When monoclinic Cs2Ag3TeBr3 (#4) is calculated with r2SCAN meta-GGA, the formation energy is -1.03 eV per atom.
We ran DFT (PBE) on the (0001) face of hexagonal niobium disulphide (#194) and found that its work function is 6.08 eV.
We ran r²SCAN+rVV10 on the (111) face of half-Heusler ThPtSn (remark: may be polar) and found that its surface energy is 1.70 J/m².
When tetragonal Ra3In2O5I2 (#139) is calculated with r²SCAN+rVV10, the formation energy is -2.25 eV per atom.
When rhombohedral NiTaNbSe6 (#160) is calculated with r²SCAN+rVV10, the density is 7.02 g/cm³, the cohesive energy is 4.76 eV/atom and the states at Fermi level is 0.415 per eV per atom.
We ran r²SCAN+rVV10 on LiMgI3 (C2/m) and found that its formation energy is -1.24 eV per atom.
We ran r²SCAN+rVV10 on triclinic NbSe2Cl2 (#2) and found that its density is 4.49 g/cm³, its energy above competing phases is -9 meV/atom and its cohesive energy is 4.13 eV/atom.
When the (001) face of orthorhombic Hf2N2Te (#71) is calculated with r²SCAN+rVV10, the surface energy is 0.76 J/m².